formula  method  remark  Allen-Feldman thermal conductivity at 300 K [W/(m K)]  thermal diffusivity at 300 K [mm²/s]
Si0.935N0.065:H glass (23 at.% H, ρ = 2.150 g/cm³)  r²SCAN+rVV10  a learned potential made the glass; this method failed its lab check; its conductivities tend to be low  0.568  0.329
non-crystalline HfYAlOx (Hf:Y:Al = 45:28:27)  r²SCAN+rVV10  a learned potential made the glass; this method failed its lab check; its conductivities tend to be low  0.849  0.346
indium gallium tungsten oxide glass (In0.5Ga0.31W0.19O1.785)  r²SCAN+rVV10  a learned potential made the glass; this method failed its lab check; its conductivities tend to be low  0.667  0.282
Se-Ge-In glass (23 at.% Ge and 12 at.% In, balance Se)  r²SCAN+rVV10  a learned potential made the glass; this method failed its lab check; its conductivities tend to be low  0.158  0.121
hafnium zirconium lanthanum yttrium oxide glass (Hf0.56Zr0.2La0.19Y0.05O1.88)  r²SCAN+rVV10  a learned potential made the glass; this method failed its lab check; its conductivities tend to be low  0.841  0.344
aluminum strontium zirconium oxide glass (Al0.74Sr0.15Zr0.11O1.48)  r²SCAN+rVV10  a learned potential made the glass; this method failed its lab check; its conductivities tend to be low  1.03  0.455
Ge-Se-Te glass (28 at.% Se and 25 at.% Te, balance Ge)  r²SCAN+rVV10  a learned potential made the glass; this method failed its lab check; its conductivities tend to be low  0.182  0.129
Ge-Te-As-Sb glass (31 at.% Te, 17 at.% As and 10 at.% Sb, balance Ge)  r²SCAN+rVV10  a learned potential made the glass; this method failed its lab check; its conductivities tend to be low  0.171  0.124
SiAlHfON glass (20.2 at.% Si, 12.9 at.% Al, 7.3 at.% Hf, 29.8 at.% O and 29.8 at.% N)  r²SCAN+rVV10  a learned potential made the glass; this method failed its lab check; its conductivities tend to be low  0.919  0.427
Se-Ge-Te glass (31 at.% Ge and 6 at.% Te, balance Se)  r²SCAN+rVV10  a learned potential made the glass; this method failed its lab check; its conductivities tend to be low  0.141  0.113
amorphous Ta94Hf6 oxide  r²SCAN+rVV10  a learned potential made the glass; this method failed its lab check; its conductivities tend to be low  0.658  0.301
amorphous Ta44Hf32Y24 oxide  r²SCAN+rVV10  a learned potential made the glass; this method failed its lab check; its conductivities tend to be low  0.800  0.330
S-Ge-Si glass (10 at.% Ge and 5 at.% Si, balance S)  r²SCAN+rVV10  a learned potential made the glass; this method failed its lab check; its conductivities tend to be low  0.163  0.125
zirconium lanthanum aluminum hafnium oxide glass (Zr0.44La0.22Al0.2Hf0.14O1.79)  r²SCAN+rVV10  a learned potential made the glass; this method failed its lab check; its conductivities tend to be low  0.860  0.361
B-Si-H-O glass (22 at.% Si, 14 at.% H and 8 at.% O, balance B, ρ = 1.694 g/cm³)  r²SCAN+rVV10  a learned potential made the glass; this method failed its lab check; its conductivities tend to be low  0.504  0.296
Te-Ge-Sb-Se glass (13 at.% Ge, 9 at.% Sb and 7 at.% Se, balance Te)  r²SCAN+rVV10  a learned potential made the glass; this method failed its lab check; its conductivities tend to be low  0.132  0.115